DFT results

Within GW (G₀W₀@r²SCAN), cubic CuBC4N4 (copper(I) tetracyanoborate) [P-43m, #215] is found to have a calculated largest spacing between adjacent energy levels near the Fermi level of 5.247 eV and a calculated E_gap (HOMO-LUMO) of 5.247 eV.

Within HSE03, the tetragonal CoNiRu (100) surface [I4mm, #107] (10.2 Å thick layer) (remark: doubtful: it includes the strain energy of another functional's geometry) is found to have a surface energy γ of 2.13 J/m2.

The (010) surface of Ga5AlN3Sb3 [Cm] (16.7 Å film) was studied in DFT-HSE06, where its calculated band-gap energy equals 1.15 eV.

the monoclinic CoHfSi2Zr (010) surface [C2/m, #12] (5.8 Å thick layer) was studied in BEEF-vdW, where its vacuum work function equals 4.34 eV.

Within DFT-r2SCAN, orthorhombic BaSb2SnZn [Cmc21, #36] is found to have a density of states within about 0.4 eV of the Fermi energy of 0.121 states/eV per atom.

A K(Ba) center (next to 4 Cl and 2 Si) in monoclinic Ba4Cl4Si [C2/m, #12] (1 out of 12) was studied in mBEEF (remark: doubtful: it includes the strain energy of another functional's geometry), where its energy of substitution equals 1.19 eV.

Within mBEEF, a Cu(Mn) center (site 3 of 3) in tetragonal La2Mn3P4Rh [P-4m2, #115] (1 out of 9) is found to have a spin polarisation of the electronic states near the Fermi level of -5.69 % and a largest atomic spin magnetic moment of 3.612 μ_B.

Within rMS-RPBEl, Ir5Co [P-62m] (remark: not the ground state) is found to have a density of states within about 0.2 eV of the Fermi energy of 1.242 states/eV per atom, a spin polarisation of the electronic states near the Fermi level of 3.56 % and a largest atomic spin magnetic moment of 1.739 μ_B.

An In(Sn) center in tetragonal PPd5Sn [P4/mmm, #123] (1 out of 4) was studied in DFT-r2SCAN, where its energy of substitution equals -0.42 eV.

the rhombohedral Sc4SiZn3 (10-10) surface [R-3m, #166] (5.4 Å thick layer) was studied in r²SCAN+D3(BJ) (remark: doubtful: it includes the strain energy of another functional's geometry), where its surface energy γ equals 1.72 J/m2.

Within rev-vdW-DF2, a Zr(Hf)^{×} center in hexagonal HfNSnZr [P-6m2, #187] (pure-element reservoirs, 32-atom supercell) (remark: doubtful: it includes the strain energy of another functional's geometry) is found to have a formation enthalpy of -0.18 eV.

A Sb(i)^{×} center in NaCl-type uranium monoantimonide (32-atom supercell) was studied in optPBE-vdW, where its density of states within about 0.4 eV of the Fermi energy equals 2.636 states/eV per atom, its spin polarisation of the electronic states near the Fermi level equals 81.37 %, its net spin magnetic moment per cell equals 41.44 μ_B and its largest atomic spin magnetic moment equals 2.400 μ_B.

Within DFT-r2SCAN, the monoclinic MnPtRh3 (010) surface [P21/m, #11] (7.6 Å thick layer) (remark: not the ground state; doubtful) is found to have a net magnetic moment μ of 0.56 Bohr magnetons per atom.

trigonal Ba3Nb2O9Sr [P-3m1, #164] was studied in DFT-r2SCAN, where its density equals 5.853 g/cc, its average distance from each atom to its closest neighbor equals 2.173 Å, its unit-cell edge length a equals 5.958 Å and its mean bond length at the Nb site for 6-fold coordination equals 2.020 Å.

tetragonal Ag5Mg4Sn [P4/mmm, #123] was studied in PET-MAD-S 1.6 (machine-learned potential), where its average volume per atom equals 18.7 Å³ per atom.

YScAsSe [R3m] was studied in DFT (LDA), where its density of states within about 0.4 eV of the Fermi energy equals 0.469 states/eV per atom.